Computed values

Cs2AgF4 in Cmce by MS2 => m_spin(Ag) 0.57 μ_B